Simulation summary

Crystal; Symmetry; Theory; Result
BaCuAs; P63/mmc; the RPA on formation and cohesion (on PBEsol's orbitals); cohesive energy by the RPA 3.50 eV per atom
tetragonal LiSrN; P4_2/mmc, no. 131; the RPA on formation and cohesion (on PBEsol's orbitals); "cohesive energy by the RPA 3.16 eV per atom; formation energy by the RPA -0.56 eV per atom"
triclinic Sr2CrN3; P-1, no. 2; the RPA on formation and cohesion (on PBEsol's orbitals); "cohesive energy by the RPA 4.48 eV per atom; formation energy by the RPA -0.95 eV per atom"
orthorhombic NaLi5B2N4; Cmcm, no. 63; the RPA on formation and cohesion (on PBEsol's orbitals); "cohesive energy by the RPA 4.06 eV per atom; formation energy by the RPA -0.84 eV per atom"
hexagonal BaInSn; P-6m2, no. 187; the RPA on formation and cohesion (on PBEsol's orbitals); cohesive energy by the RPA 3.02 eV per atom
cubic ZrCoBi; F-43m, no. 216; the RPA on formation and cohesion (on PBE's orbitals); "cohesive energy by the RPA 4.70 eV per atom; formation energy by the RPA -0.52 eV per atom"
rhombohedral Li2ZrCl6; R-3, no. 148; the RPA on formation and cohesion (on PBEsol's orbitals); cohesive energy by the RPA 3.71 eV per atom
orthorhombic TiP2; Pnma, no. 62; the RPA on formation and cohesion (on PBEsol's orbitals); cohesive energy by the RPA 4.54 eV per atom
BaCd2Sn2; I4/mmm; the RPA on formation and cohesion (on PBEsol's orbitals); cohesive energy by the RPA 2.41 eV per atom
cubic SrTl3; Pm-3m, no. 221; the RPA on formation and cohesion (on PBEsol's orbitals); "cohesive energy by the RPA 2.24 eV per atom; formation energy by the RPA -0.27 eV per atom"
tetragonal Ti2TcGa; P4/mmm, no. 123; the RPA on formation and cohesion (on PBEsol's orbitals); cohesive energy by the RPA 5.13 eV per atom
cubic LiSiB; F-43m, no. 216; the RPA on formation and cohesion (on PBEsol's orbitals); "cohesive energy by the RPA 3.95 eV per atom; formation energy by the RPA -0.18 eV per atom"
cubic NaCa2In; Fm-3m, no. 225; the RPA on formation and cohesion (on PBEsol's orbitals); cohesive energy by the RPA 1.86 eV per atom
tetragonal Cs2(N3)Br; P4/mbm, no. 127; the RPA on formation and cohesion (on PBEsol's orbitals); "cohesive energy by the RPA 3.51 eV per atom; formation energy by the RPA -0.71 eV per atom"
half-Heusler YAuSn; F-43m; the RPA on formation and cohesion (on PBEsol's orbitals); cohesive energy by the RPA 4.38 eV per atom
NaSnAs; P63mc; the RPA on formation and cohesion (on PBEsol's orbitals); cohesive energy by the RPA 2.70 eV per atom
L12 Pd3Sn; Pm-3m; the RPA on formation and cohesion (on PBEsol's orbitals); cohesive energy by the RPA 3.99 eV per atom
half-Heusler LiInSn; F-43m, no. 216; the RPA on formation and cohesion (on PBEsol's orbitals); cohesive energy by the RPA 2.57 eV per atom
tetragonal Ti2TcAl; P4/mmm, no. 123; the RPA on formation and cohesion (on PBEsol's orbitals); cohesive energy by the RPA 5.21 eV per atom
Pd3Sb; Pmmn; the RPA on formation and cohesion (on PBEsol's orbitals); "cohesive energy by the RPA 3.76 eV per atom; formation energy by the RPA -0.43 eV per atom"
cubic Li2AuAl; F-43m, no. 216; the RPA on formation and cohesion (on PBEsol's orbitals); "cohesive energy by the RPA 2.82 eV per atom; formation energy by the RPA -0.49 eV per atom"
CsCl-type LiAu; -; the RPA on formation and cohesion (on PBEsol's orbitals); "cohesive energy by the RPA 2.84 eV per atom; formation energy by the RPA -0.50 eV per atom"
triclinic CaZrGeO5; P-1, no. 2; the RPA on formation and cohesion (on PBEsol's orbitals); cohesive energy by the RPA 5.84 eV per atom
tetragonal SrAl2Te4; I422, no. 97; the RPA on formation and cohesion (on PBEsol's orbitals); "cohesive energy by the RPA 3.38 eV per atom; formation energy by the RPA -1.02 eV per atom"